Simulation summary

[SOGGA11] monoclinic Pt7Ti [No. 12], tantalum at the titanium position, 1 out of 4: mean density of states in a window of roughly ±0.4 eV centred on E_F = 0.816 states/eV per atom
[AK13] monoclinic Cu4Tl3NaTe2O12 [No. 12] (remark: not the ground state): maximum spin magnetic moment on a single atom = 0.624 μ_B
[r²SCAN+D3(BJ)] triclinic ReTaS4 [No. 2]: a-axis length = 6.393 Å, unit-cell edge length b = 6.552 Å, cell parameter along the c axis = 6.592 Å
[DFT (PBEsol)] Ti2TaRh3 [P4/mmm], (110) surface, 8.2 Å film: workfunction = 4.3 eV